Computed values

eldfellite (NaFeS2O8), Mn at the Fe position (Mn_Fe), 1-in-4 replacement / PBEsol (remark: not the ground state) / ΔE_sub: -0.90 eV
HfSn2Pt2S10 [P3m1], Sb at the Sn position (Sb_Sn) (site 1 of 2), 1-in-6 replacement / HSE06 / calculated HOMO-LUMO gap: 0.000 eV
ordered Ga0.625Al0.375Te0.125Se0.875 [P3m1], Br at the Se position (Br_Se) (site 3 of 7), 1-in-21 replacement / vdW-DF2 (remark: doubtful: the moment doesn't fit the electron count, so bands are partly filled on this k-mesh) / net spin magnetization integrated over the cell: 0.525 Bohr magnetons / maximum spin magnetic moment on a single atom: 0.021 Bohr magnetons
Mg3Y3PdCuAl [P3], neutral Mg vacancy, 27-atom cell, from the pure elements / SevenNet-0 (machine-learned potential) / energy of formation: 1.14 eV
Ag2ZnSiSe2Te2 [Fmm2] / HSE06 / atomic volume: 27.3 Å³/atom
cubic Laves phase TiCr2, W at the Ti position (W_Ti), 1-in-8 replacement / HSE06 / near-Fermi-level density of states (DOS, window half-width ≈ 0.4 eV): 0.377 states/eV per atom
ordered W0.5Mo0.5Ge2, (110) surface slab, t ≈ 9 Å, outermost Mo atoms replaced with Ta / HSE06 / near-Fermi-level density of states (DOS, window half-width ≈ 0.2 eV): 0.494 states/eV per atom
Na5NpO6 [C2/m], neutral O vacancy (V_O) (site 2 of 2), supercell of 36 atoms / PBEsol / net spin magnetization integrated over the cell: 2 Bohr magnetons
In3Se2S2 [Imma] / rSCAN / near-Fermi-level density of states (DOS, window half-width ≈ 0.4 eV): 0.302 states/eV per atom
Zr2TiMoC4 [R3m], neutral Mo on the Ti site (Mo_Ti), 32-atom supercell, referenced to the pure elements / r2SCAN / energy of formation: 1.83 eV
HfGeTe(100) slab [P4/nmm], t_film = 3.8 Å / HSE06 / calculated E_g: 0.00 eV
ZrTa3C4 [I4/mmm], neutral C vacancy (V_C) (next to 5 Ta and 1 Zr), supercell of 40 atoms / PBEsol / near-Fermi-level density of states (DOS, window half-width ≈ 0.4 eV): 0.302 states/eV per atom
ordered Sc0.75In0.25N(001) slab [Pmmn], t_film = 12.7 Å / HSE12 / ionisation energy: 4.86 eV
SrAcO2I [I4mm] / PBEsol / elastic modulus C13: 17.12 GPa / elastic modulus C33: 40.53 GPa / elastic modulus C44: 6.99 GPa / Voigt-Reuss-Hill Poisson ratio ν_VRH: 0.291
Sn2PtS3Se3 [P3m1] / DD-RSH-CAM / calculated maximum gap around the Fermi energy: 0.903 eV / calculated HOMO-LUMO gap: 0.903 eV
Rb3NiO2, (100) surface slab, t ≈ 9 Å, outermost Rb atoms replaced with K / HSE06 / calculated E_g: 0.96 eV